First-principles data

gaseous Co(C2H5)Cl2I was studied in ωB97X-D3(BJ) (remark: spin-contaminated; a ground state's spin is unsure), where its permanent electric dipole moment (μ) equals 3.47 D.
Within ωB97M-V//r²SCAN+rVV10, the reaction SiH3* → SiH2* + H* (further dissociation; following SiH3(NiPr2) → SiH3* + NiPr2*; the grafted Si is bonded to one O of the surface) on adsorbate-free α-Al₂O₃(0001) surface (1.37 nm² cell) (remark: not checked against measurements) is found to have an E_act of 0.36 eV and a reverse barrier height Eb,rev of 0.85 eV.
An O atom (in a molecule with no bond to the surface; bonded to C and Sb; accepting an H bond from O; one of 3 alike) of intact adsorbed Sb(OEt)3 on α-cristobalite SiO2(101) with 4.9 single silanols per nm² (coverage 0.61 per nm²) was studied in r²SCAN ΔSCF on r²SCAN+rVV10 geometries (remark: its lab check passed, but had no case like this), where its initial-state contribution to the O 1s core-level shift relative to the substrate peak equals -0.12 eV.
Within DD-r²SCAN, a nitrogen-on-arsenic substitution paired with the arsenic vacancy (N_As–V_As) in GaAs (net spin 0 μB at charge +1 and 1 μB at charge 0) (remark: one charge is never the lowest (negative U); such values missed their lab check) is found to have a lattice relaxation energy in charge state +1, starting from the relaxed structure of charge state 0 of 0.49 eV, a Huang–Rhys factor in charge state +1, starting from the geometry of charge state 0 of 34, an effective mode energy in charge state +1, one-dimensional +1/0 configuration coordinate of 14 meV, a lattice relaxation energy in charge state 0, starting from the relaxed structure of charge state +1 of 0.52 eV, a Huang–Rhys factor in charge state 0, starting from the geometry of charge state +1 of 35 and an effective mode energy in charge state 0, one-dimensional +1/0 configuration coordinate of 15 meV.
The etch step (*Si)(*SiH)2Si• + PF5(g) → (*Si)(*SiH)2SiF + PF4(g) (the dangling bond taking F from PF5) on (110)-oriented silicon in which every top surface atom carries one H atom (1.25 nm² cell) was studied in r²SCAN+rVV10, where its Si-F distance at the transition state (a bond that the reaction forms) equals 2.08 Å, its fluorine–phosphorus separation in the transition state for the bond that breaks equals 1.80 angstrom and its TS imag. freq. (lower limit) equals 208 cm-1.
Within r2SCAN, interstitial P in diamond-cubic Ge (space group Fd-3m) (charge -1) (remark: rough, as its electronic state depends on the k-points; rough, as an atom is too loosely held to be harmonic; sensitive to a small gap between the defect's levels) is found to have a longitudinal force constant ΦL(P–Ge) for the 2 Ge atoms nearest to P of 12.0 eV/Å², a P–Ge bond-stretching force constant k (3rd closest Ge atom) of 1.2 eV/Å², a bond-stretching force constant k between P and its 4th closest Ge atom of 1.1 eV/Å² and a k_stretch(P–Ge) for the 5th–6th nearest Ge of 0.5 eV/Å².
Within optB88-vdW//rev-vdW-DF2, the reaction RhCl(PF3)2* + B* → Rh(PF3)2* + BCl* on Rh(100) (remark: this method puts whole depositions too far uphill; a bond is so stretched that an adsorbate may be little more than its pieces; a ligand is bound by another atom than usual) is found to have a ΔEr (each adsorbed species calculated separately) of 0.37 eV.
A surface Zn atom (bonded to 3 F and O, and to F of the adsorbate; 1.2 Å below the adsorbate-free surface's top heavy atom) beside reacted NF3 (split into NO (with O from the slab, with no bond to the surface) and 3 × F (on Zn)) on fluorinated wurtzite ZnO(101̄0) with 11.9 F per nm² (coverage 0.75 per nm²) was studied in r²SCAN+rVV10 (remark: the surface is metastable, as it has a lower form; other products may be lower), where its minimum Zn–F bond length equals 1.93 angstrom, its largest bonded Zn–F distance equals 2.10 angstrom, its d_Zn-O equals 2.10 angstrom and its Zn–F(ads) bond length equals 2.07 angstrom.
the cleavage of the Hf–O bond by HF in water for the Hf(OH)₃-OHf(OH)₃ cluster model of HfO₂ (no further explicit waters, etchant at 1 mol/L, a path on which the metal first binds the new group) was studied in PBE0-D3(BJ)/SMD//B3LYP-D4 (remark: this method missed its lab check; the change with temperature is unreliable; the metal has fewer neighbors than in many solids, so may react far more easily than its film; the metal may hold too few waters; ωB97M-V's barriers on metals are below measured ones; forms with a further bridge, which can be much lower, were left out), where its log10 of the per-bond transition state theory rate in s⁻¹ at 80 °C in 1 M etchant equals 3.7.
Within r2SCAN, an O atom (bonded to 3 Ga at 1.82 to 1.95 Å) (the higher in coupling of 2 such) in a-GaZnO (Ga:Zn = 5:1) (defect-free, quenched sample 3) (remark: such values missed their lab check; a learned potential made the glass) is found to have an oxygen-17 quadrupolar coupling C_Q of 6.07 MHz and a quadrupolar asymmetry parameter ηQ of 0.43.
the reaction 3 Al(CH3CH(CH2)CH3)3(g) + Zr(N(CH3)2)3Cp(g) → ZrAl3(s) + 7/6 CH3CH(CH3)CH3(g) + 47/6 CH3C(CH2)CH3(g) + 3 CH3NCH2(g) + 5/3 CH3CCH(g) + 4 H2(g) was studied in optB88-vdW//rev-vdW-DF2 (remark: this method missed its lab check, putting depositions too far uphill), where its reaction energy from total electronic energies equals 11.38 eV, its ΔG_rxn (200 °C, each gas at 1 bar) equals 0.06 eV, its ΔG_rxn (300 °C, each gas at 1 bar) equals -1.98 eV and its ΔG_rxn (400 °C, each gas at 1 bar) equals -4.03 eV.
Within r²SCAN+rVV10//rev-vdW-DF2, SiH₂F₂* → SiH₂F* + F* on the Si-terminated Mo₅Si₃(110) surface (remark: not checked against measurements) is found to have a ΔEr (each adsorbed species calculated separately) of 0.09 eV.
Within LAK on r²SCAN geometries, an O atom (bonded to 3 Ga; to 2 Ga without the defect; 3.47 Å from the defect) at an O vacancy (charge 0; the missing O was bonded to 3 Ga; nearest metals Ga at 1.4 Å, Ga at 1.7 Å, Ga at 2.0 Å, Ga at 3.3 Å and Ga at 3.7 Å) in amorphous phase of In-Ga-Zn-O with 1:4:1 cation stoichiometry (remark: such values missed their lab check; a learned potential made the glass; includes a lasting rearrangement of the glass) is found to have an oxygen-17 quadrupolar coupling C_Q of 5.16 MHz.
A C atom (in C6H18N3Ti; bonded to 3 H and N; one of 6 alike) of the adsorbed product of the step Ti(NMe2)4 → Ti(NMe2)3* + NMe2* on adsorbate-free Co(0001) (coverage 1.19 per nm²) was studied in r²SCAN+rVV10 (remark: the product may have lower forms), where its minimum C–H bond length equals 1.09 angstrom, its largest bonded C–H distance equals 1.10 angstrom, its d_C-N equals 1.45 angstrom and its height along the surface normal, measured from the adsorbate-free slab's topmost heavy atom equals 4.8 angstrom.
Within r²SCAN+rVV10 on rev-vdW-DF2 geometries, an ordered monolayer of the phosphonic acid C10H6F17O3P (R-PO(OH)2 → RPO3H* + H*, R = 1H,1H,2H,2H-perfluorodecyl, H* on a surface anion) on adsorbate-free β-phase Ga₂O₃(010) (2.91 molecules per nm², 2 per cell) (remark: this kind of calculation missed its lab check; such changes were mostly too negative; protons moved, so the layer isn't quite the equation's product; includes a rearrangement of the surface) is found to have a coating-induced vacuum level shift without band bending of 0.69 eV.
the surface reaction Ru(CH₃CH(CH₂)CH₃)F₄(ads) + H(ads) → RuF₄(ads) + CH₃CH(CH₃)CH₃(ads) on Al/Ru-terminated RuAl(110) was studied in rev-vdW-DF2 (remark: a much lower path may exist), where its Ru-C bond length in the transition state (breaking bond) equals 2.25 angstrom, its dTS(C-H), forming bond equals 1.71 angstrom, its imaginary frequency of the transition state (magnitude, rigid slab) equals 457 cm-1, its net charge on the adsorbate at the saddle point (Bader partitioning) equals -2.23 e and its zero-point vibrational energy correction to the forward reaction barrier equals -0.01 eV.
dissociation of adsorbed AlH(CH₃)₂ into Al(CH₃)₂* and H* on Al-terminated Al₃Ti(110) bearing 3.6 CH₃CH(CH₃)O per nm² (1.4 nm² cell) was studied in RPBE//rev-vdW-DF2 (remark: the layer rearranges into a higher form than its reference, and a lower one may exist; the barrier may be too low, as DFT didn't follow the whole path), where its transition-state energy referenced to the vapour-phase reactant equals 1.50 eV.
Within PBEsol on r²SCAN+rVV10 geometries, a short-circuited IrO₂(100)/Hf₀.₅Zr₀.₅O₂(001)/IrO₂(100) capacitor with a polar Pca2_1 film and O-terminated electrodes (8 cation planes thick, ordered alloy, rutile IrO2 strained to fit the film, abrupt single-domain model, polarization counted from cubic fluorite, with 1/2 O removed and 1/2 F added for each outermost cation at its top interface, polarized toward the top interface) (remark: the same calculation in HSE06 missed its lab check; an electrode reconstructed; the film became distorted at an interface) is found to have a φBn at the interface where P points from the electrode into the film of 3.16 eV, a Φn (P pointing toward the interface) of 1.55 eV, a φBp at the interface where P points from the electrode into the film of 0.87 eV and a p-type Schottky barrier with polarisation pointing towards the interface of 2.48 eV.
Within HSE06, a C vacancy with added 2 H near the interface of SiO2 on the polar faces of 4H-SiC (3.8 Å into the 4H-SiC from interface 1, the Si face, (0001), of 4H-SiC against SiO2) (remark: one site in one model; not checked against measurements) is found to have an energy required to remove 2 H as free atoms, with the charge staying at +2 of 4.86 eV, an energy required to remove 2 H as free atoms, with the charge staying at +1 of 4.87 eV, an energy required to remove 2 H as free atoms, with the charge staying at 0 of 4.92 eV, an energy required to remove 2 H as free atoms, with the charge staying at -1 of 4.57 eV, an energy required to remove 2 H as free atoms, with the charge staying at -2 of 4.29 eV and a binding energy (positive if bound) relative to 2 free H atoms (Fermi level at the VBM of 4H-SiC) of 4.86 eV.
Within r²SCAN+rVV10, a ferroelectric o-phase (Pca21) ZrO₂ (001) layer between two grounded W (110) contacts (8 cation planes thick, bcc W strained to fit the film, abrupt single-domain model, polarization counted from cubic fluorite, with 1 O added for each outermost cation at its top interface, polarized away from the top interface, planes counted from the interface that the polarization points away from) (remark: not checked against measurements) is found to have a local density of states at the Fermi energy in cation plane 1 of 0.034 per eV per cation, a local density of states at the Fermi energy in cation plane 2 of 0.0018 per eV per cation, a local density of states at the Fermi energy in cation plane 3 of 0.00014 per eV per cation, a local density of states at the Fermi energy in cation plane 4 of 1.2e-05 per eV per cation, a local density of states at the Fermi energy in cation plane 5 of 4.4e-05 per eV per cation and a local density of states at the Fermi energy in cation plane 6 of 0.00056 per eV per cation.
Within PBEsol on r²SCAN geometries, Cd dissolved in NbN (space group P6̄m2, hexagonal) (rich limits set by the pure elements or spontaneous vacancies, ignoring other compounds) (remark: the same calculation in r2SCAN missed its lab check; a structure wasn't relaxed in its final electronic state; this route is in doubt) is found to have an activation energy for N-vacancy-mediated diffusion at equilibrium under Nb-rich conditions, referenced to the most stable site of 8.64 eV and a Q (V_N mechanism, equilibrium, N-rich, from the most stable site) of 16.63 eV.
Within r²SCAN with HSE06 band edges, a manganese-on-titanium substitution (Mn_Ti) in tetragonal PbTiO₃ (space group P4mm, tetragonal) (remark: this method missed its lab check) is found to have a lower end of the stable charge-state range of -2 e.
The magnesium vacancy (V_Mg) in MgO (net spin 3 μB at charge +1 and 2 μB at charge 0) was studied in DD-r²SCAN, where its (1+/0) defect level above the top of the valence band equals 1.40 eV and its donor ionization energy (1+/0) equals 7.23 eV.
An In atom (bonded to 4 O at 2.06 to 2.09 Å) in amorphous In-Zn oxide (In:Zn = 1:1) (defect-free, quenched sample 5) was studied in HSE06 on r²SCAN geometries (remark: such values missed their lab check, which had only other elements; a learned potential made the glass), where its ¹¹⁵In nuclear quadrupole coupling constant (C_Q) equals -219 MHz.
F on O's site next to Hf on La's site in hexagonal La2O3 (space group P-3m1) (charge +2, on the O site with 6 La at 2.73 Å, atom: O with 1 Hf at 2.20 Å, 4 La at 2.60 to 2.80 Å and 2 O at 2.72 to 2.80 Å, 2.2 Å from the defect) was studied in HSE06 ΔSCF on r²SCAN geometries (remark: such values missed their lab check), where its O 1s binding energy shift with respect to the corresponding site in the pristine bulk equals 0.45 eV and its O 1s binding energy minus its site-averaged value in the defect-free lattice equals 0.19 eV.
Within r²SCAN+rVV10//rev-vdW-DF2, HCO adsorbed on the Ru(101̄5) surface with 1.8 preadsorbed acetylacetonate ligands per nm² (1.69 nm² cell, acac: acetylacetonate) (remark: the same calculation in rev-vdW-DF2 missed its lab check on clean surfaces; the clean surface's cell may differ in width) is found to have a weakening of adsorption relative to the clean surface (positive if weaker) of -0.06 eV.
A calcium-on-gallium substitution paired with a phosphorus-on-nitrogen substitution (Ca_Ga–P_N) in GaN (net spin 0 μB at charge +1 and 1 μB at charge 0, in a metastable form at charge 0) was studied in DD-r²SCAN (remark: a lower electronic state was found; one vibration describes it poorly; such values missed their lab check), where its Huang–Rhys factor in charge state +1, starting from the geometry of charge state 0 equals 34, its effective mode energy in charge state +1, one-dimensional +1/0 configuration coordinate equals 46 meV, its Huang–Rhys factor in charge state 0, starting from the geometry of charge state +1 equals 73 and its effective mode energy in charge state 0, one-dimensional +1/0 configuration coordinate equals 31 meV.
Within r2SCAN, a Zn atom (bonded to 4 O and 1 H; to 4 O without the defect; 1.96 Å from the defect) at interstitial H (charge -1; as H on metal; nearest metals Zn at 1.6 Å, Zn at 2.0 Å, Zn at 2.7 Å, Zn at 2.9 Å and Zn at 3.0 Å) in a-GaZnO (Ga:Zn = 1:2) (remark: such values missed their lab check; a learned potential made the glass; usually not the lowest form at this charge; includes a lasting rearrangement of the glass) is found to have an electric quadrupole interaction constant C_Q(⁶⁷Zn) of 20.0 MHz and a quadrupolar asymmetry parameter ηQ of 0.40.
Within r²SCAN+rVV10, a substrate-free ZrO₂ film with a thickness of 6 cation layers, cut parallel to the (010) plane of the polar Pca21 crystal (polar axis c, 2×1 cell, bare, doped with 2 Al for Zr and 1 O vacancy per 54 Å² cell, dopants in the middle layers) (remark: not checked against measurements; the doped film is only metastable; the k-mesh can miss a band edge) is found to have an ionization energy of the surface with the higher vacuum level of 8.07 eV, an ionization energy of the surface with the lower vacuum level of 8.03 eV, an EEA on the high-vacuum-level side of the film of 4.36 eV, an EA (lower-vacuum-level face) of 4.31 eV and a calculated band-gap energy (counting any surface states) of 3.72 eV.
The reaction N-H* + BMe3 → N-BMe2* + CH4 (first ligand exchange) on β-phase Si₃N₄(0001) at coverages of 6.0 NH₂ nm⁻² and 6.0 NH nm⁻² (1.50 nm² cell) was studied in HSE06-D3(BJ)//r²SCAN+rVV10 with a ωB97M-V cluster correction (remark: not checked against measurements), where its initial-state adsorption energy ΔE_ads (negative if energetically favourable) equals -0.90 eV, its E(separated products) − E(separated reactants) equals -1.46 eV, its net energy change for adsorption plus surface reaction, starting from separated reactants and excluding product desorption equals -1.59 eV and its desorption energy E_des of the gaseous product equals 0.13 eV.
Within HSE06 on r²SCAN geometries, an In atom (bonded to 6 O; 3.94 Å from the defect) at an O vacancy (charge +2; the missing O was bonded to 1 In and 2 Ga; nearest metals In at 2.2 Å, Ga at 2.4 Å, Ga at 3.2 Å, In at 3.7 Å and Ga at 3.8 Å) in amorphous In-Ga-Zn oxide (In:Ga:Zn = 3:2:1) (remark: such values missed their lab check, which had only other elements; a learned potential made the glass) is found to have a ¹¹⁵In nuclear quadrupole coupling constant (C_Q) of -155 MHz.
Within r²SCAN+rVV10 on rev-vdW-DF2 geometries, an ordered monolayer of the sulfonic acid C8H18O3S (R-SO3H → RSO3* + H*, R = octyl, H* on a surface anion) on bare RuO2(110) (remark: not checked against measurements; r2SCAN+rVV10's magnetism here may be an artefact; a small difference, which magnifies errors; at one density or more, not every molecule is bonded to the surface; at one density or more, protons moved, so the layer isn't quite the equation's product; at one density or more, without spin, though the layer may be magnetic) is found to have a ΔE_rxn per additional molecule for a coverage change from 3.40 to 5.10 nm⁻² (exothermic if negative) of -1.5 eV.